Simulation summary

Compound	Space group	Functional	Result
Al2Au3Mg2	C2/m, #12	r2SCAN	second-order elastic constant C11 142 GPa; second-order elastic constant C12 75.6 GPa; second-order elastic constant C13 59.8 GPa; second-order elastic constant C22 140 GPa; second-order elastic constant C23 60.7 GPa; second-order elastic constant C33 146 GPa
AlAuSe2	Ibam, #72	HSE06	computed minimum direct band gap 2.15 eV; computed electronic band gap Eg with SOC included 1.90 eV; computed direct gap Eg,dir with spin-orbit coupling included 1.99 eV